We ran GGA-PBE on a tetragonal HfO<sub>2</sub>(100) slab (10.8 Å thin film) and found that its mean distance to the nearest neighbour is 2.031 Å, its distance between the film's outermost nuclei is 9.398 Å and its shortest distance between two atoms is 2.005 Å. When the (11-20) surface of AlZr [P-6m2] (10.8 Å film) is calculated with SevenNet-0 (machine-learned potential), the surface energy is 1.39 J/m2. We ran WC on a S<sub>2</sub>TlY(11-20) slab [R-3m] (5.9 Å thin film) and found that its electron affinity is 3.33 eV. We ran MACE-MPA-0 (machine-learned potential) on an AlAu(001) slab [Pnma] (6.3 Å thin film) and found that its surface energy is 0.96 J/m2. We ran PET-OMat-S (machine-learned potential) on Zr4Co7Si6 [Im-3m] and found that its shear modulus (Hill average) is 114.8 GPa, its Young's modulus (Hill average) is 282.9 GPa, its elastic constant C11 is 293.3 GPa, its elastic constant C12 is 117.0 GPa, its elastic constant C44 is 137.1 GPa and its Poisson's ratio (Hill average) is 0.232. When CaCo<sub>2</sub>O<sub>4</sub> [Cmcm] is calculated with DFT-LDA, the energy of formation is -1.86 eV/atom. When V<sub>Te</sub> (q = 0) (site 1 of 5) in Bi<sub>5</sub>SbSeTe<sub>5</sub> [P3m1] (36-atom simulation cell, with respect to the elemental phases) is calculated with MACE-MPA-0+D3(BJ) (machine-learned potential), the defect formation energy is 1.58 eV. When SiSn<sub>3</sub> [P-4m2] is calculated with MACE-MPA-0 (machine-learned potential), the shear modulus (Hill average) is 14.00 GPa, the Young's modulus (Hill average) is 38.32 GPa, the energy of mixing from Si and Sn in the Fd-3m structure is 115.2 meV/atom, the Poisson's ratio (Hill average) is 0.368, the longitudinal speed of sound in a polycrystal is 3.617 km/s and the transverse speed of sound in a polycrystal is 1.652 km/s. When an Ag<sub>2</sub>CdLi(110) slab [P4/mmm] (6.8 Å thin film) is calculated with GGA-PBEsol, the density of states within about 0.2 eV of the Fermi level is 0.380 states/eV per atom. We ran RPBE+D3 on P<sub>Se</sub> (site 2 of 3) in Ga<sub>4</sub>Se<sub>3</sub>Te [P3m1] (1 in every 12 substituted) (remark: doubtful: it includes the strain energy of another functional's geometry) and found that its substitution energy is 1.38 eV. We ran AM05 on Cu<sub>8</sub>O<sub>2</sub>SSe [F-43m] and found that its volume is 16.5 Å³/atom. We ran PBE+D3(BJ) on AlGa<sub>2</sub>InO<sub>6</sub> [Cm] (remark: doubtful: it includes the strain energy of another functional's geometry) and found that its energy of mixing from InGa3O6 and InAl3O6 in the Cm structure is 2.045 meV/atom. We ran GGA-PBEsol on a La<sub>2</sub>MgO<sub>6</sub>Ti(010) slab [P2<sub>1</sub>/c] (5.6 Å thin film) and found that its mean distance to the nearest neighbour is 1.990 Å, its distance between the film's outermost nuclei is 4.758 Å and its shortest distance between two atoms is 1.825 Å. We ran LAK on Bi2FeAlO6 [R3] and found that its net moment is 0.50 μB/atom. When Ag<sub>Sr</sub> in rock-salt OSr (12.5% Ag doping) is calculated with GGA-PBEsol (remark: doubtful), the net spin moment of the cell is 0.342 μB and the largest spin moment on one atom is 0.083 μB. When L12 Pt<sub>3</sub>Zn [Pm-3m] is calculated with MACE-MPA-0 (machine-learned potential), the energy of formation is -0.33 eV/atom. When a GeNiPtSi(010) slab [P2<sub>1</sub>/m] (7.2 Å thin film) is calculated with GGA-PBE, the surface energy is 1.38 J/m2. We ran DFT-LDA on a CsF<sub>6</sub>KSi(110) slab [F-43m] (6.1 Å thin film) and found that its ionization energy is 7.94 eV. When neutral antisite vanadium on the yttrium sublattice in zircon-type O<sub>4</sub>VY (periodic cell with 36 atoms) is calculated with GGA-PBE, the net spin moment of the cell is 2 μB and the largest spin moment on one atom is 1.821 μB. When a nanosheet of Bi<sub>3</sub>S<sub>5</sub>Sb<sub>3</sub>Se<sub>3</sub>Te is calculated with GGA-PBEsol, the mean distance to the nearest neighbour is 2.763 Å, the height between the outermost atoms is 7.075 Å, the lattice constant a is 6.939 Å, the mean distance from Te to its 3 nearest neighbours is 2.974 Å and the mean distance from S to its 3 nearest neighbours is 2.697 Å. When Sn2GeSeTe2 [P3m1] is calculated with GGA-PBEsol, the shear modulus (Hill average) is 27.16 GPa, the Young's modulus (Hill average) is 67.46 GPa, the elastic constant C11 is 89.37 GPa, the elastic constant C12 is 22.02 GPa and the elastic constant C13 is 30.06 GPa. We ran GGA-PBEsol on HfMoN<sub>2</sub> [P-6m2] and found that its volume is 10.7 Å³/atom. We ran GGA-PBE on AlAs<sub>12</sub>Ga<sub>4</sub>In<sub>7</sub> [P1] and found that its energy of mixing from In2GaAs3 and Al2GaAs3 in the Cm structure is 5.148 meV/atom. When S<sub>Se</sub> (site 2 of 3) in Cd<sub>4</sub>Se<sub>3</sub>Te [Cm] (1 in every 12 substituted) is calculated with GGA-PBEsol, the substitution energy is -0.04 eV.